Calculated properties

metathesis reaction SiHCl<sub>3</sub> + Al(C<sub>2</sub>H<sub>5</sub>)<sub>3</sub> → SiCl<sub>3</sub>CH<sub>2</sub>CH<sub>3</sub> + AlH(C<sub>2</sub>H<sub>5</sub>)<sub>2</sub> in the gas phase
functional: transition-state theory with Eckart tunneling on ωB97M-V//ωB97X-D3(BJ)
remark: not checked against measurements
log₁₀[k<sub>∞</sub>(100 °C)/(cm³ molec⁻¹ s⁻¹)]: -27.0
log₁₀[k<sub>∞</sub>(200 °C)/(cm³ molec⁻¹ s⁻¹)]: -24.7
log₁₀[k<sub>∞</sub>(300 °C)/(cm³ molec⁻¹ s⁻¹)]: -23.2
log₁₀[k<sub>∞</sub>(400 °C)/(cm³ molec⁻¹ s⁻¹)]: -22.1

gas-phase reaction MoO2Br2 + B(OH)(OSiH3)2 → MoO2(OB(OSiH3)2)Br + HBr, second reactant: a molecular model of boron's hydroxyl; surface modeled: silica
functional: transition-state theory with Eckart tunneling on PBE0-D3(BJ)//ωB97X-D3(BJ)
remark: not checked against measurements; another of the model's groups binds in the highest saddle, which may lie too low
log₁₀[k<sub>∞</sub>(100 °C)/(cm³ molec⁻¹ s⁻¹)]: -23.2
log₁₀[k<sub>∞</sub>(200 °C)/(cm³ molec⁻¹ s⁻¹)]: -21.7
log₁₀[k<sub>∞</sub>(300 °C)/(cm³ molec⁻¹ s⁻¹)]: -20.7
log₁₀[k<sub>∞</sub>(400 °C)/(cm³ molec⁻¹ s⁻¹)]: -20.0

bimolecular gas-phase abstraction step NH<sub>2</sub> + SiH<sub>2</sub>Cl<sub>2</sub> → NH<sub>3</sub> + SiHCl<sub>2</sub>
functional: transition-state theory with Eckart tunneling on ωB97M-V//ωB97X-D3(BJ)
log₁₀[k<sub>∞</sub>(100 °C)/(cm³ molec⁻¹ s⁻¹)]: -14.8
log₁₀[k<sub>∞</sub>(200 °C)/(cm³ molec⁻¹ s⁻¹)]: -14.4
log₁₀[k<sub>∞</sub>(300 °C)/(cm³ molec⁻¹ s⁻¹)]: -14.0
log₁₀[k<sub>∞</sub>(400 °C)/(cm³ molec⁻¹ s⁻¹)]: -13.8

abstraction reaction HfI<sub>4</sub> + H → HfI<sub>3</sub> + HI in the gas phase
functional: transition-state theory with Eckart tunneling on ωB97M-V//ωB97X-D3(BJ)
remark: not checked against measurements; a lower saddle may exist; part of the path wasn't followed, so the barrier may be higher; strong spin-orbit coupling is left out
log₁₀[k<sub>∞</sub>(100 °C)/(cm³ molec⁻¹ s⁻¹)]: -15.1
log₁₀[k<sub>∞</sub>(200 °C)/(cm³ molec⁻¹ s⁻¹)]: -13.8
log₁₀[k<sub>∞</sub>(300 °C)/(cm³ molec⁻¹ s⁻¹)]: -13.0
log₁₀[k<sub>∞</sub>(400 °C)/(cm³ molec⁻¹ s⁻¹)]: -12.4

gas-phase ligand exchange Rh(CH2CHCHCH2)Cp + AlCl3 → Rh(CH2CHCHCH2)Cl + AlCpCl2
functional: transition-state theory with Eckart tunneling on PW6B95-D3(BJ)//ωB97X-D3(BJ)
remark: not checked against measurements; in ωB97M-V at 300 °C it's limited by the products' separation, so only an upper bound; overstated, as the saddle lies below the reactants
log₁₀[k<sub>∞</sub>(100 °C)/(cm³ molec⁻¹ s⁻¹)]: -27.1
log₁₀[k<sub>∞</sub>(200 °C)/(cm³ molec⁻¹ s⁻¹)]: -23.0
log₁₀[k<sub>∞</sub>(300 °C)/(cm³ molec⁻¹ s⁻¹)]: -20.4
log₁₀[k<sub>∞</sub>(400 °C)/(cm³ molec⁻¹ s⁻¹)]: -18.5

gas-phase reaction Si(OCH3)3(CH2CH2CH3) + cyclo[OSiH2OSiH2OSiH2OSiH2] → Si(OCH3)2(CH2CH2CH3)(OSiH2OSiH2OSiH2OSiH2OCH3), second reactant: a molecular model of a siloxane ring of four Si; surface modeled: silica
functional: transition-state theory with Eckart tunneling on PBE0-D3(BJ)//ωB97X-D3(BJ)
remark: not checked against measurements
log₁₀[k<sub>∞</sub>(100 °C)/(cm³ molec⁻¹ s⁻¹)]: -29.4
log₁₀[k<sub>∞</sub>(200 °C)/(cm³ molec⁻¹ s⁻¹)]: -26.9
log₁₀[k<sub>∞</sub>(300 °C)/(cm³ molec⁻¹ s⁻¹)]: -25.2
log₁₀[k<sub>∞</sub>(400 °C)/(cm³ molec⁻¹ s⁻¹)]: -24.0

metathesis reaction WCl<sub>5</sub> + Zn(C<sub>2</sub>H<sub>5</sub>)<sub>2</sub> → W(C<sub>2</sub>H<sub>5</sub>)Cl<sub>4</sub> + Zn(C<sub>2</sub>H<sub>5</sub>)Cl in the gas phase
functional: transition-state theory with Eckart tunneling on PW6B95-D3(BJ)//ωB97X-D3(BJ)
remark: not checked against measurements; overstated, as the saddle lies below the reactants; strong spin-orbit coupling is left out
log₁₀[k<sub>∞</sub>(100 °C)/(cm³ molec⁻¹ s⁻¹)]: -12.4
log₁₀[k<sub>∞</sub>(200 °C)/(cm³ molec⁻¹ s⁻¹)]: -13.1
log₁₀[k<sub>∞</sub>(300 °C)/(cm³ molec⁻¹ s⁻¹)]: -13.6
log₁₀[k<sub>∞</sub>(400 °C)/(cm³ molec⁻¹ s⁻¹)]: -13.9

AlH(CH<sub>3</sub>)<sub>2</sub> + SiH<sub>4</sub> → AlH(SiH<sub>3</sub>)(CH<sub>3</sub>) + CH<sub>4</sub> (silylation, gas phase)
functional: transition-state theory with Eckart tunneling on PBE0-D3(BJ)//ωB97X-D3(BJ)
remark: not checked against measurements
log₁₀[k<sub>∞</sub>(100 °C)/(cm³ molec⁻¹ s⁻¹)]: -27.2
log₁₀[k<sub>∞</sub>(200 °C)/(cm³ molec⁻¹ s⁻¹)]: -24.2
log₁₀[k<sub>∞</sub>(300 °C)/(cm³ molec⁻¹ s⁻¹)]: -22.2
log₁₀[k<sub>∞</sub>(400 °C)/(cm³ molec⁻¹ s⁻¹)]: -20.7

Al(CH<sub>3</sub>)<sub>2</sub>Cl + SiHCl<sub>3</sub> → Al(SiCl<sub>3</sub>)(CH<sub>3</sub>)<sub>2</sub> + HCl (silylation, gas phase)
functional: transition-state theory with Eckart tunneling on CCSD(T)//ωB97X-D3(BJ)
remark: not checked against measurements
log₁₀[k<sub>∞</sub>(100 °C)/(cm³ molec⁻¹ s⁻¹)]: -38.4
log₁₀[k<sub>∞</sub>(200 °C)/(cm³ molec⁻¹ s⁻¹)]: -33.4
log₁₀[k<sub>∞</sub>(300 °C)/(cm³ molec⁻¹ s⁻¹)]: -30.1
log₁₀[k<sub>∞</sub>(400 °C)/(cm³ molec⁻¹ s⁻¹)]: -27.8

vapor-phase SiCl<sub>2</sub> insertion into a bond of BBr<sub>3</sub> producing BBr<sub>2</sub>SiBrCl<sub>2</sub>
functional: transition-state theory with Eckart tunneling on r2SCAN-D4//ωB97X-D3(BJ)
remark: the same calculation in ωB97M-V missed its lab check on rates; overstated, as the saddle lies below the reactants; may be far slower at low pressure
log₁₀[k<sub>∞</sub>(100 °C)/(cm³ molec⁻¹ s⁻¹)]: -13.2
log₁₀[k<sub>∞</sub>(200 °C)/(cm³ molec⁻¹ s⁻¹)]: -13.4
log₁₀[k<sub>∞</sub>(300 °C)/(cm³ molec⁻¹ s⁻¹)]: -13.6
log₁₀[k<sub>∞</sub>(400 °C)/(cm³ molec⁻¹ s⁻¹)]: -13.7

gas-phase reaction Si(OCH3)3(CH2CH2CH3) + Si(OH)(CH3)(OSiH3)2 → Si(CH3)(OSiH3)2(OSi(OCH3)2(CH2CH2CH3)) + CH3OH, second reactant: a molecular model of a silanol beside a methyl; surface modeled: a low-k organosilicate
functional: transition-state theory with Eckart tunneling on PW6B95-D3(BJ)//ωB97X-D3(BJ)
remark: not checked against measurements
log₁₀[k<sub>∞</sub>(100 °C)/(cm³ molec⁻¹ s⁻¹)]: -25.8
log₁₀[k<sub>∞</sub>(200 °C)/(cm³ molec⁻¹ s⁻¹)]: -24.3
log₁₀[k<sub>∞</sub>(300 °C)/(cm³ molec⁻¹ s⁻¹)]: -23.2
log₁₀[k<sub>∞</sub>(400 °C)/(cm³ molec⁻¹ s⁻¹)]: -22.5

the gas-phase oxidative addition Rh(acac) + H2O → RhH(acac)(OH), acac: acetylacetonate
functional: transition-state theory with Eckart tunneling on ωB97M-V//ωB97X-D3(BJ)
remark: this method missed its lab check on rates; a ground state's spin is unsure; needs a change of spin, so may be far slower; may be far slower at low pressure
singlet-channel log₁₀[k<sub>∞</sub>(100 °C)/(cm³ molecule⁻¹ s⁻¹)]: -15.6
singlet-channel log₁₀[k<sub>∞</sub>(200 °C)/(cm³ molecule⁻¹ s⁻¹)]: -15.3
singlet-channel log₁₀[k<sub>∞</sub>(300 °C)/(cm³ molecule⁻¹ s⁻¹)]: -15.1
singlet-channel log₁₀[k<sub>∞</sub>(400 °C)/(cm³ molecule⁻¹ s⁻¹)]: -14.9

the gas-phase reaction HN(CH3)2 + Si(CH3)(OSiH3)3 → CH4 + Si(OSiH3)3(N(CH3)2), second reactant: a molecular model of a methyl; surface modeled: a low-k organosilicate
functional: transition-state theory with Eckart tunneling on PBE0-D3(BJ)//ωB97X-D3(BJ)
remark: not checked against measurements
log₁₀[k<sub>∞</sub>(100 °C)/(cm³ molec⁻¹ s⁻¹)]: -38.0
log₁₀[k<sub>∞</sub>(200 °C)/(cm³ molec⁻¹ s⁻¹)]: -33.1
log₁₀[k<sub>∞</sub>(300 °C)/(cm³ molec⁻¹ s⁻¹)]: -29.8
log₁₀[k<sub>∞</sub>(400 °C)/(cm³ molec⁻¹ s⁻¹)]: -27.5

gas-phase ligand exchange Ir(acac)(cod) + AlH3 → IrH(cod) + AlH2(acac), acac: acetylacetonate, cod: 1,5-cyclooctadiene
functional: transition-state theory with Eckart tunneling on ωB97M-V//ωB97X-D3(BJ)
remark: not checked against measurements; in ωB97M-V at 300 °C it's limited by collisions, so only an upper bound; overstated, as the saddle lies below the reactants; the pair may be trapped as a complex
log₁₀[k<sub>∞</sub>(100 °C)/(cm³ molec⁻¹ s⁻¹)]: -9.4
log₁₀[k<sub>∞</sub>(200 °C)/(cm³ molec⁻¹ s⁻¹)]: -9.3
log₁₀[k<sub>∞</sub>(300 °C)/(cm³ molec⁻¹ s⁻¹)]: -9.3
log₁₀[k<sub>∞</sub>(400 °C)/(cm³ molec⁻¹ s⁻¹)]: -9.3

the gas-phase reaction Al(CH3CH(CH3)O)(CH3)2 + cyclo[OSiH2OSiH2] → Al(OSiH2OSiH2CH3)(CH3CH(CH3)O)(CH3), second reactant: a molecular model of a siloxane ring of two Si; surface modeled: silica
functional: transition-state theory with Eckart tunneling on PW6B95-D3(BJ)//ωB97X-D3(BJ)
remark: not checked against measurements; overstated, as the saddle lies below the reactants
log₁₀[k<sub>∞</sub>(100 °C)/(cm³ molec⁻¹ s⁻¹)]: -9.6
log₁₀[k<sub>∞</sub>(200 °C)/(cm³ molec⁻¹ s⁻¹)]: -10.6
log₁₀[k<sub>∞</sub>(300 °C)/(cm³ molec⁻¹ s⁻¹)]: -11.5
log₁₀[k<sub>∞</sub>(400 °C)/(cm³ molec⁻¹ s⁻¹)]: -12.2

gas-phase abstraction Ir(MeCp)(chd) + NH2 → Ir(cyclo[CH2CHCHCHCHCH])(MeCp) + NH3, chd: 1,3-cyclohexadiene
functional: transition-state theory with Eckart tunneling on r2SCAN-D4//ωB97X-D3(BJ)
remark: not checked against measurements
log₁₀[k<sub>∞</sub>(100 °C)/(cm³ molec⁻¹ s⁻¹)]: -13.1
log₁₀[k<sub>∞</sub>(200 °C)/(cm³ molec⁻¹ s⁻¹)]: -13.2
log₁₀[k<sub>∞</sub>(300 °C)/(cm³ molec⁻¹ s⁻¹)]: -13.2
log₁₀[k<sub>∞</sub>(400 °C)/(cm³ molec⁻¹ s⁻¹)]: -13.2

homogeneous gas reaction MoOF<sub>4</sub> + SiH<sub>4</sub> → Mo(SiH<sub>3</sub>)(OH)F<sub>4</sub> (addition route)
functional: transition-state theory with Eckart tunneling on r2SCAN-D4//ωB97X-D3(BJ)
remark: not checked against measurements; may be far slower at low pressure
log₁₀[k<sub>∞</sub>(100 °C)/(cm³ molec⁻¹ s⁻¹)]: -41.8
log₁₀[k<sub>∞</sub>(200 °C)/(cm³ molec⁻¹ s⁻¹)]: -35.8
log₁₀[k<sub>∞</sub>(300 °C)/(cm³ molec⁻¹ s⁻¹)]: -31.7
log₁₀[k<sub>∞</sub>(400 °C)/(cm³ molec⁻¹ s⁻¹)]: -28.8

the gas-phase protolysis Cu(acac)2 + HCOOH → Cu(HCOO)(acac) + Hacac, Hacac: acetylacetone (enol), acac: acetylacetonate
functional: transition-state theory with Eckart tunneling on r2SCAN-D4//ωB97X-D3(BJ)
remark: the same calculation in ωB97M-V missed its lab check on rates; overstated, as the saddle lies below the reactants
log₁₀[k<sub>∞</sub>(100 °C)/(cm³ molec⁻¹ s⁻¹)]: -14.5
log₁₀[k<sub>∞</sub>(200 °C)/(cm³ molec⁻¹ s⁻¹)]: -14.5
log₁₀[k<sub>∞</sub>(300 °C)/(cm³ molec⁻¹ s⁻¹)]: -14.5
log₁₀[k<sub>∞</sub>(400 °C)/(cm³ molec⁻¹ s⁻¹)]: -14.5

the gas-phase protolysis SiH(CH3)3 + CH3OH → SiH(CH3)2(OCH3) + CH4
functional: transition-state theory with Eckart tunneling on PBE0-D3(BJ)//ωB97X-D3(BJ)
remark: the same calculation in ωB97M-V missed its lab check on rates
log₁₀[k<sub>∞</sub>(100 °C)/(cm³ molec⁻¹ s⁻¹)]: -37.4
log₁₀[k<sub>∞</sub>(200 °C)/(cm³ molec⁻¹ s⁻¹)]: -32.5
log₁₀[k<sub>∞</sub>(300 °C)/(cm³ molec⁻¹ s⁻¹)]: -29.3
log₁₀[k<sub>∞</sub>(400 °C)/(cm³ molec⁻¹ s⁻¹)]: -27.0

reaction of MoCl<sub>4</sub> with HI to form MoCl<sub>3</sub>I and HCl in the gas phase
functional: transition-state theory with Eckart tunneling on CCSD(T)//ωB97X-D3(BJ)
remark: the same calculation in ωB97M-V missed its lab check on rates; its basis overbinds saddles with such heavy atoms, so the barrier is probably too low
log₁₀[k<sub>∞</sub>(100 °C)/(cm³ molec⁻¹ s⁻¹)]: -19.9
log₁₀[k<sub>∞</sub>(200 °C)/(cm³ molec⁻¹ s⁻¹)]: -18.3
log₁₀[k<sub>∞</sub>(300 °C)/(cm³ molec⁻¹ s⁻¹)]: -17.3
log₁₀[k<sub>∞</sub>(400 °C)/(cm³ molec⁻¹ s⁻¹)]: -16.5

gas-phase reaction MoO2Br2 + cyclo[CH2SiH2CH2SiH2] → MoO2(CH2SiH2CH2SiH2Br)Br, second reactant: a molecular model of a carbosilane ring of two Si; surface modeled: a low-k organosilicate
functional: transition-state theory with Eckart tunneling on ωB97M-V//ωB97X-D3(BJ)
remark: not checked against measurements
log₁₀[k<sub>∞</sub>(100 °C)/(cm³ molec⁻¹ s⁻¹)]: -32.5
log₁₀[k<sub>∞</sub>(200 °C)/(cm³ molec⁻¹ s⁻¹)]: -28.9
log₁₀[k<sub>∞</sub>(300 °C)/(cm³ molec⁻¹ s⁻¹)]: -26.5
log₁₀[k<sub>∞</sub>(400 °C)/(cm³ molec⁻¹ s⁻¹)]: -24.8

vapor-phase reaction of SiCl(CH<sub>3</sub>)<sub>3</sub> with SiH<sub>3</sub>N(CH<sub>3</sub>)<sub>2</sub> to form Si(CH<sub>3</sub>)<sub>3</sub>(N(CH<sub>3</sub>)<sub>2</sub>) and SiH<sub>3</sub>Cl
functional: transition-state theory with Eckart tunneling on r2SCAN-D4//ωB97X-D3(BJ)
remark: not checked against measurements
log₁₀[k<sub>∞</sub>(100 °C)/(cm³ molec⁻¹ s⁻¹)]: -33.4
log₁₀[k<sub>∞</sub>(200 °C)/(cm³ molec⁻¹ s⁻¹)]: -29.9
log₁₀[k<sub>∞</sub>(300 °C)/(cm³ molec⁻¹ s⁻¹)]: -27.5
log₁₀[k<sub>∞</sub>(400 °C)/(cm³ molec⁻¹ s⁻¹)]: -25.8

gas-phase reaction MoOF4 + Si(OH)3(Si(OH)3) → MoO(Si(OH)3)F3 + SiF(OH)3, second reactant: a molecular model of an oxygen vacancy, which is an Si-Si bond; surface modeled: silica
functional: transition-state theory with Eckart tunneling on PW6B95-D3(BJ)//ωB97X-D3(BJ) (ωB97X-V for some structures)
remark: not checked against measurements; another of the model's groups binds in the highest saddle, which may lie too low
log₁₀[k<sub>∞</sub>(100 °C)/(cm³ molec⁻¹ s⁻¹)]: -23.8
log₁₀[k<sub>∞</sub>(200 °C)/(cm³ molec⁻¹ s⁻¹)]: -22.2
log₁₀[k<sub>∞</sub>(300 °C)/(cm³ molec⁻¹ s⁻¹)]: -21.2
log₁₀[k<sub>∞</sub>(400 °C)/(cm³ molec⁻¹ s⁻¹)]: -20.4

homogeneous gas reaction OsO<sub>4</sub> + Si<sub>2</sub>H<sub>6</sub> → OsO<sub>2</sub>(SiH<sub>3</sub>O)<sub>2</sub> (addition route)
functional: transition-state theory with Eckart tunneling on ωB97M-V//ωB97X-D3(BJ)
remark: not checked against measurements; may be far slower at low pressure
log₁₀[k<sub>∞</sub>(100 °C)/(cm³ molec⁻¹ s⁻¹)]: -24.0
log₁₀[k<sub>∞</sub>(200 °C)/(cm³ molec⁻¹ s⁻¹)]: -21.9
log₁₀[k<sub>∞</sub>(300 °C)/(cm³ molec⁻¹ s⁻¹)]: -20.4
log₁₀[k<sub>∞</sub>(400 °C)/(cm³ molec⁻¹ s⁻¹)]: -19.4

gas-phase reaction Si(CH3)3(NHSi(CH3)3) + HOSiH2OSiH2OH → Si(CH3)3(OSiH2OSiH2OH) + Si(CH3)3(NH2), second reactant: a molecular model of a pair of neighbouring silanols; surface modeled: silica
functional: transition-state theory with Eckart tunneling on ωB97M-V//ωB97X-D3(BJ)
remark: not checked against measurements; a proton relay through the neighboring OH wasn't searched, and can be far lower
log₁₀[k<sub>∞</sub>(100 °C)/(cm³ molec⁻¹ s⁻¹)]: -25.5
log₁₀[k<sub>∞</sub>(200 °C)/(cm³ molec⁻¹ s⁻¹)]: -24.0
log₁₀[k<sub>∞</sub>(300 °C)/(cm³ molec⁻¹ s⁻¹)]: -23.0
log₁₀[k<sub>∞</sub>(400 °C)/(cm³ molec⁻¹ s⁻¹)]: -22.2

abstraction reaction WF<sub>5</sub> + H → WF<sub>4</sub> + HF in the gas phase
functional: transition-state theory with Eckart tunneling on ωB97M-V//ωB97X-D3(BJ)
remark: not checked against measurements; spin-contaminated; strong spin-orbit coupling is left out
log₁₀[k<sub>∞</sub>(100 °C)/(cm³ molec⁻¹ s⁻¹)]: -19.9
log₁₀[k<sub>∞</sub>(200 °C)/(cm³ molec⁻¹ s⁻¹)]: -18.5
log₁₀[k<sub>∞</sub>(300 °C)/(cm³ molec⁻¹ s⁻¹)]: -17.4
log₁₀[k<sub>∞</sub>(400 °C)/(cm³ molec⁻¹ s⁻¹)]: -16.5

homogeneous gas reaction MoO<sub>2</sub>Br<sub>2</sub> + NH<sub>3</sub> → MoO(NH<sub>2</sub>)(OH)Br<sub>2</sub> (addition route)
functional: transition-state theory with Eckart tunneling on PBE0-D3(BJ)//ωB97X-D3(BJ)
remark: not checked against measurements; may be far slower at low pressure
log₁₀[k<sub>∞</sub>(100 °C)/(cm³ molec⁻¹ s⁻¹)]: -25.9
log₁₀[k<sub>∞</sub>(200 °C)/(cm³ molec⁻¹ s⁻¹)]: -23.3
log₁₀[k<sub>∞</sub>(300 °C)/(cm³ molec⁻¹ s⁻¹)]: -21.6
log₁₀[k<sub>∞</sub>(400 °C)/(cm³ molec⁻¹ s⁻¹)]: -20.4

the gas-phase abstraction SiH3I + H → SiH3 + HI
functional: transition-state theory with Eckart tunneling on r2SCAN-D4//ωB97X-D3(BJ)
log₁₀[k<sub>∞</sub>(100 °C)/(cm³ molec⁻¹ s⁻¹)]: -9.8
log₁₀[k<sub>∞</sub>(200 °C)/(cm³ molec⁻¹ s⁻¹)]: -9.7
log₁₀[k<sub>∞</sub>(300 °C)/(cm³ molec⁻¹ s⁻¹)]: -9.7
log₁₀[k<sub>∞</sub>(400 °C)/(cm³ molec⁻¹ s⁻¹)]: -9.6

gas-phase abstraction Si(CH3)3(N(CH3)2) + CH3 → Si(CH2)(CH3)2(N(CH3)2) + CH4
functional: transition-state theory with Eckart tunneling on r2SCAN-D4//ωB97X-D3(BJ)
log₁₀[k<sub>∞</sub>(100 °C)/(cm³ molec⁻¹ s⁻¹)]: -17.2
log₁₀[k<sub>∞</sub>(200 °C)/(cm³ molec⁻¹ s⁻¹)]: -16.5
log₁₀[k<sub>∞</sub>(300 °C)/(cm³ molec⁻¹ s⁻¹)]: -16.0
log₁₀[k<sub>∞</sub>(400 °C)/(cm³ molec⁻¹ s⁻¹)]: -15.5

gas-phase reaction MoOCl4 + B(OH)(OSiH3)2 → Mo(OB(OSiH3)2)(OH)Cl4, second reactant: a molecular model of boron's hydroxyl; surface modeled: silica
functional: transition-state theory with Eckart tunneling on r2SCAN-D4//ωB97X-D3(BJ) (ωB97X-V for some structures)
remark: not checked against measurements
log₁₀[k<sub>∞</sub>(100 °C)/(cm³ molec⁻¹ s⁻¹)]: -28.5
log₁₀[k<sub>∞</sub>(200 °C)/(cm³ molec⁻¹ s⁻¹)]: -26.0
log₁₀[k<sub>∞</sub>(300 °C)/(cm³ molec⁻¹ s⁻¹)]: -24.2
log₁₀[k<sub>∞</sub>(400 °C)/(cm³ molec⁻¹ s⁻¹)]: -23.0

gas-phase reaction Si(CH3)2(N(CH3)2)2 + Si(OCH3)(OSiH3)3 → Si(CH3)2(OCH3)(N(CH3)2) + Si(OSiH3)3(N(CH3)2), second reactant: a molecular model of a methoxy group; surface modeled: silica
functional: transition-state theory with Eckart tunneling on r2SCAN-D4//ωB97X-D3(BJ)
remark: not checked against measurements; part of the path wasn't followed, so the barrier may be higher
log₁₀[k<sub>∞</sub>(100 °C)/(cm³ molec⁻¹ s⁻¹)]: -31.7
log₁₀[k<sub>∞</sub>(200 °C)/(cm³ molec⁻¹ s⁻¹)]: -29.1
log₁₀[k<sub>∞</sub>(300 °C)/(cm³ molec⁻¹ s⁻¹)]: -27.3
log₁₀[k<sub>∞</sub>(400 °C)/(cm³ molec⁻¹ s⁻¹)]: -26.1

the gas-phase abstraction Ir(EtCp)(chd) + H → Ir(cyclo[C(CH2CH2)CHCHCHCH])(chd) + H2, chd: 1,3-cyclohexadiene
functional: transition-state theory with Eckart tunneling on PW6B95-D3(BJ)//ωB97X-D3(BJ)
remark: not checked against measurements
log₁₀[k<sub>∞</sub>(100 °C)/(cm³ molec⁻¹ s⁻¹)]: -15.2
log₁₀[k<sub>∞</sub>(200 °C)/(cm³ molec⁻¹ s⁻¹)]: -14.4
log₁₀[k<sub>∞</sub>(300 °C)/(cm³ molec⁻¹ s⁻¹)]: -13.7
log₁₀[k<sub>∞</sub>(400 °C)/(cm³ molec⁻¹ s⁻¹)]: -13.3